Computed values

compound  case  functional  remark  quadrupole coupling C_Q of ¹⁷O [MHz]
melt-quenched amorphous InGaZnO4 (quench rate 270 K/ps)  O atom (bonded to 3 Ga; 3.04 Å from the defect) at an O vacancy holding two H (charge 0; as two H on metals; the missing O was bonded to 3 Zn; nearest metals Zn at 1.6 Å, Zn at 2.1 Å, Zn at 2.3 Å, Zn at 3.1 Å and In at 3.7 Å)  HSE06 on r2SCAN geometries  such values missed their lab check; a learned potential made the glass  5.40